With DFT-r2SCAN, we obtain for a (110)-oriented zincblende aluminum monophosphide surface (5.8 Å thick layer) an ionization potential of 5.77 eV.